At the r²SCAN level, Al5NP3As (Imm2, No. 44) shows a transverse wave speed c_T in a polycrystalline solid of 4.421 km/s and an elastic-constant Debye temperature T_D of 554.5 K.

According to GGA-PBEsol, titanium aluminide (P-6m2, No. 187) (under biaxial strain of -3% in the (0001) plane) has a lowest optical phonon frequency at Γ (imaginary shown as negative) of 178.6 cm-1.

At the PET-OMat-S (machine-learned potential) level, Cd3Pb3S2Se4 (P4mm, No. 99) (under biaxial strain of +0.8% in the (110) plane) shows a volume per atom of 26.5 Å^3/atom.

At the PBE+U level, Li3As2SbO6 (C2/m) shows a theoretical energy band gap of 0.60 eV.